DFT results

formula & system & theory & remark & result \\
\hline
clean Cu(111) & H2 adsorbed on a full inhibitor layer of thiophene (bound by thiophene → C4H3S* + ½ H2; 4.7 per nm²), 1.48 nm² supercell & RPBE//r2SCAN+rVV10 & r2SCAN+rVV10 missed its lab check on layers' densities and losses & molecular adsorption energy (negative if bound) 0.01 eV \\
monoclinic HfO2(001) after amination to coverages of 3.8 nm⁻² bridging NH2 and 3.8 nm⁻² bridging OH & reaction O-H* + Ru(EtCp)2 → O-Ru(EtCp)* + EtCpH (Ru(EtCp)2 = bis(ethylcyclopentadienyl)ruthenium), 10 Pa gas pressure, 1.06 nm² cell & transition-state theory on optB88-vdW//r2SCAN+rVV10 & not checked against measurements; the slab has a lower form & Arrhenius activation energy of desorption of the gaseous product (250 °C) 0.86 eV; log10 of the rate constant of desorption of the gaseous product in s⁻¹ (250 °C) 10.3 \\
amorphous SiO2 film surface with an areal OH density of 4.1/nm² & reaction [C6H6O3P]* + Ru(tmm)(CO)3 → [C6H6O3P]Ru(tmm)(CO)2* + CO (Ru(tmm)(CO)3 = tricarbonyl(trimethylenemethane)ruthenium) at a full inhibitor layer of phenylphosphonic acid (bound by PhPO3H2 + OH* → PC6H6O3* + H2O; 3.4 per nm²), 1.45 nm² supercell & rev-vdW-DF2//r2SCAN+rVV10 & not checked against measurements; an unconfirmed saddle; one patch of a glass that a learned potential made; the slab has a lower form & transition-state energy (relative to the separated reactants) 1.41 eV; activation barrier (from the adsorbed state) 1.91 eV \\
pristine TiN(100) & reaction MoO2(acac)2 → MoO2(acac)* + acac* (MoO2(acac)2 = bis(acetylacetonato)dioxomolybdenum), 10 Pa gas pressure, 1.78 nm² cell & transition-state theory on rev-vdW-DF2//r2SCAN+rVV10 & this method missed its lab check on sticking probabilities; a higher saddle may lie on the way; crowded by its periodic images; the adsorbed molecule has a nearly broken bond; the saddle may be that of another motion & log10 of the rate constant of the reaction from the adsorbed state in s⁻¹ (250 °C) 4.8 \\
clean W(110) & reaction [C6H5N]H* + MoOCl4 → [C6H5N]MoCl4(OH)* at a full inhibitor layer of aniline (bound by aniline → C6H6N* + ½ H2; 2.7 per nm²), 1.48 nm² supercell & r2SCAN+rVV10 & not checked against measurements & transition-state energy (relative to the separated reactants) -2.58 eV; activation barrier (from the adsorbed state) 0.93 eV; reaction energy (from the separated reactants to the adsorbed products) -2.68 eV \\
clean Ru(0001) & tetrakis(dimethylamido)hafnium adsorbed on a full inhibitor layer of butyl(dimethylamino)dimethylsilane (bound by SiMe2(nBu)(NMe2) → SiC8H20N* + ½ H2; 1.9 per nm²), less one molecule per cell,, 1.57 nm² supercell & transition-state theory on r2SCAN+rVV10 & not checked against measurements; the inhibitors move aside, over an unknown barrier; with estimated vibrations & Arrhenius activation energy of molecular desorption (250 °C) 2.47 eV; log10 of the prefactor of molecular desorption in s⁻¹ (250 °C) 23.6; log10 of the rate constant of molecular desorption in s⁻¹ (150 °C) -5.8; log10 of the rate constant of molecular desorption in s⁻¹ (250 °C) -0.2; log10 of the rate constant of molecular desorption in s⁻¹ (350 °C) 3.6 \\
clean Mo(110) & reaction [C6H6N]* + Si(OH)(OtBu)3 → OH* + [C6H6N]Si(OtBu)3* (Si(OH)(OtBu)3 = tris(tert-butoxy)(hydroxy)silane) at a full inhibitor layer of aniline (bound by aniline → C6H6N* + ½ H2; 2.6 per nm²), 10 Pa gas pressure, 1.54 nm² cell & transition-state theory on optB88-vdW//r2SCAN+rVV10 & not checked against measurements; the product can fall back, so it assumes a further step that takes 1 s; with estimated vibrations & log10 of the net rate per site in s⁻¹, ignoring competing reactions (150 °C) -19.1; log10 of the net rate per site in s⁻¹, ignoring competing reactions (250 °C) -16.2; log10 of the net rate per site in s⁻¹, ignoring competing reactions (350 °C) -14.2 \\
disordered RuO2 layer on Ru(0001), with 3.8 OH per nm² (a model of ruthenium's native oxide) & reaction O-H* + HfCp2Cl2 → O-Hf(C5H5)2Cl* + HCl (HfCp2Cl2 = dichlorobis(cyclopentadienyl)hafnium), 1.57 nm² cell & r2SCAN+rVV10 & not checked against measurements; one patch of a glass that a learned potential made & reaction energy (from the separated reactants to the adsorbed products) -1.03 eV; reaction energy (from the separated reactants to the separated products) -0.49 eV; desorption energy of the gaseous product 0.54 eV \\
amorphous Al2O3 film surface with an areal OH density of 7.2/nm² & reaction C10H23Si* + H2 → C10H24Si + H* at a full inhibitor layer of (dimethylamino)dimethyl(octyl)silane (bound by SiMe2(nOct)(NMe2) + H* → SiC10H23* + C2H7N; 2.7 per nm²), 1.11 nm² supercell & ωB97M-V//r2SCAN+rVV10 & r2SCAN+rVV10 missed its lab check on layers' densities and losses; a lower path may exist; crowded by its periodic images; one patch of a glass that a learned potential made; the slab has a lower form & transition-state energy (relative to the separated reactants) 2.36 eV \\
amorphous WO3 with 4.1 OH per nm² (a model of tungsten's native oxide), carrying the product of Ru(PhEt)(Et-chd) → Ru(PhEt)* + Et-chd & H2 adsorbed, 1.46 nm² cell & r2SCAN+rVV10 & one patch of a glass that a learned potential made; the precursor's own reaction is doubtful & shortest distance from the molecule's H to the surface's O 2.50 Å; net Bader charge of the adsorbed molecule 0.00 e \\